First-principles data

bare W(100), one impact of a neutral 8 eV He atom, incident along the normal, on a line that passes 1.86 Å from W at the top and 1.91 Å from W at the top, slab at 0 K, at the moment of the greatest force on the projectile / RPBE on r2SCAN geometries (remark: not checked against measurements; one trajectory, not a mean) / system potential energy measured from that of the unperturbed target and the free projectile 7.03 eV
Si(100)-(2×1), with one F on each dimer atom, one impact of a neutral 5 eV H atom, incident along the normal, on a line that passes 1.31 Å from Si 2.5 Å below the top and 0.63 Å from Si 3.9 Å below the top, slab at 0 K, at the moment of the greatest force on the projectile / PBEsol on r2SCAN geometries (remark: not checked against measurements; one trajectory, not a mean) / system potential energy measured from that of the unperturbed target and the free projectile 4.11 eV
bare Pt(111) slab, one impact of a neutral 6.8 eV Xe atom, incident at 45° from the normal, on a line that passes 1.59 Å from Pt at the top and 1.69 Å from Pt at the top, slab at 0 K, at the moment of the greatest force on the projectile / PBEsol on r2SCAN geometries (remark: not checked against measurements; one trajectory, not a mean) / system potential energy measured from that of the unperturbed target and the free projectile 1.87 eV
clean monoclinic HfO2(-111) surface, one impact of a neutral 15 eV Ar atom, incident along the normal, aimed at a point 0.1 Å from the highest atom, which is O, on a line that passes 0.10 Å from O at the top and 1.82 Å from Hf 0.9 Å below the top, slab at 0 K, at the moment of the greatest force on the projectile / RPBE on r2SCAN geometries (remark: not checked against measurements; one trajectory, not a mean) / system potential energy measured from that of the unperturbed target and the free projectile 6.99 eV